{"formula": "As dangling bond (backed by three Ga) with added OH near the interface of HfO2 on GaAs(110)", "case": "d = 1.1 Å from interface 2 into GaAs, lower GaAs(110)/HfO₂ interface", "xc": "HSE06", "remark": "one site in one model; the passivant doesn't stay bonded at the defect; the defect moves or rebonds away from this site; its depth differs with its charge; this method missed its lab check", "isotropic 75As hyperfine parameter at the most spin-polarized atom in charge state -1 [MHz]": 174.2}